Calculated properties

* gas-phase dissociative electron attachment e⁻ + InMeBr → InMe + Br⁻: r²SCAN-D4//ωB97X-D3(BJ) (remark: not checked against measurements) thermochemical threshold energy at 0 K -0.81 eV